Calculated properties

amorphous InGaZnO4 of low density (5.53 g/cm³), In atom (bonded to 4 O; 2.84 Å from the defect) at an O vacancy holding one H (charge -1; as H on metal; the missing O was bonded to 3 In and 1 Zn; nearest metals Zn at 2.1 Å, In at 2.3 Å, In at 2.5 Å, In at 2.5 Å and In at 2.8 Å) | LAK on r2SCAN geometries (remark: such values missed their lab check, which had only other elements; a learned potential made the glass; it may ionize in a larger cell; metals trap two of the electrons, and in HSE06 such forms are almost never as stable as charge +1; the sign means little, as η is near 1) | indium-115 quadrupolar coupling C_Q 114 MHz
MoCl5 adsorbed on the Mo(321) surface precovered with 7.2 × 10^14 CO/cm², 1.11 nm² cell | optB88-vdW//rev-vdW-DF2 (remark: the same calculation in rev-vdW-DF2 missed its lab check on clean surfaces; the layer rearranges into a higher form than its reference, and a lower one may exist; it may split as it lands) | E_ads (negative if bound) -4.44 eV
monoclinic HfO2, fluorine–magnesium defect pair (F_O–Mg_Hf), charge 0, spin 1/2, on the O site with 3 Hf at a mean 2.08 Å, about C1 symmetry, nucleus: Hf with 7 O at 2.04 to 2.23 Å, 2.23 Å from the atom with the most spin | PBEsol on HSE06 geometries (remark: this charge is never the stable one) | net spin within the atom's Voronoi cell -0.010 electrons
wurtzite GaN, aluminum–germanium defect pair (Al_Ga–Ge_Ga), charge +1, atom: Ge with 4 N at 1.88 to 1.89 Å, part of the defect | HSE06 ΔSCF on r2SCAN geometries (remark: such values missed their lab check) | Ge 2p core-level shift with respect to Ge_Ga in the +1 charge state 0.00 eV
adsorbate-free (100) surface of Si0.5Ge0.5 with p(2×2)-ordered tilted dimers, Cl atom (bonded to Zr; one of 2 alike) of intact adsorbed ZrCl4, coverage 0.82 per nm² | r2SCAN on r2SCAN+rVV10 geometries (remark: one random arrangement of the alloy) | ground-state QTAIM charge of Cl -0.57 e | Cl Bader charge (core-hole state, incl. hole charge) 0.06 e | change in adsorbate Bader electron population from the ground state to the core-hole state (overestimates electron transfer) 0.43
alpha-Al2O3 (#167), zinc–hydrogen defect pair (Zn_Al–H_i), charge +1, spin 1/2, about C1 symmetry, nucleus: Al with 6 O at 1.84 to 1.95 Å, 1.93 Å from the atom with the most spin | PBEsol on HSE06 geometries | net spin within the atom's Voronoi cell -0.003 electrons
Al3Hf (#139), suspended (112)-oriented film, 0.23 nm in thickness,, D022 structure, 1 atomic layer, 300 K, current along [1-10] | RPBE on rescaled r2SCAN geometries (remark: not checked against measurements; the relaxation wasn't fully converged; functionals differ widely on its moments) | ballistic Landauer conductance per unit width at μ − EF = -0.2 eV 1.51 G₀/nm | ballistic Landauer conductance per unit width at μ − EF = -0.1 eV 1.25 G₀/nm | ballistic Landauer conductance per unit width at μ − EF = +0.1 eV 1.33 G₀/nm | ballistic Landauer conductance per unit width at μ − EF = +0.2 eV 1.30 G₀/nm
Nb2N (P-31m), Cd migration by the interstitial mechanism | DFT-r2SCAN | QB(Cd, TS) from Bader charge analysis -0.45 e | local magnetic moment on Cd in the transition state 0 μB | V_rel (saddle point) 20.0 Å3 | shortest Cd-Nb interatomic distance at the saddle point 2.37 Å | shortest Cd-N interatomic distance at the saddle point 2.74 Å